Computed values

At the r²SCAN level, an O atom (neighbours In at 2.15 Å (which has 5 O), In at 2.19 Å (5 O), In at 2.23 Å (5 O), In at 2.62 Å (5 O); 1.94 Å from the defect) at an O vacancy (charge 0; the missing O was bonded to 4 In; nearest metals In at 2.0 Å, In at 2.1 Å, In at 2.3 Å, In at 2.4 Å and In at 3.5 Å) in amorphous oxide of In and Zn in the atomic ratio 5:1 (remark: such values missed their lab check; a learned potential made the glass; it may ionize in a larger cell) shows a ¹⁷O C_Q of -4.12 MHz and a quadrupolar asymmetry of 0.79.

According to r2SCAN+rVV10//rev-vdW-DF2, the reaction Mo(N(CH3)2)2* + H* → Mo(N(CH3)2)* + HN(CH3)2* on Si-terminated tetragonal MoSi2(112) (remark: this method puts whole depositions too far uphill) has a reaction energy at infinite separation of the adsorbed species of 0.68 eV.

At the HISS level, an O vacancy in amorphous In-Ga-Zn oxide (In:Ga:Zn = 4:2:3) (mean over samples, Fermi level at the conduction band minimum, against ½O2) (remark: a learned potential made the glass; not checked against measurements) shows a minimum formation energy among the sites for charge +2 of 2.77 eV and a minimum formation energy among the sites for charge 0 of 2.78 eV.

According to transition-state theory on r2SCAN+rVV10, the reaction Hf(OtBu)4 → C16H35HfO4* + H* (by C-H scission; Hf(OtBu)4 = tetrakis(tert-butoxo)hafnium) on bare (111) face of copper (1.48 nm² cell, gas at 10 Pa) (remark: this method missed its lab check on sticking probabilities) has an Arrhenius activation energy of the surface reaction starting from the adsorbed state at 250 °C of 1.12 eV, a log10 of the frequency factor for reaction of the adsorbed molecule in s⁻¹ at 250 °C of 12.7, a lg(k/s⁻¹) for the reaction starting from the adsorbed state, 250 °C of 1.9, a log10(k$_{rev}$/s⁻¹) at 250 °C of 6.6 and a log10 of the probability of reaction per gas-surface collision at 250 °C of -4.5.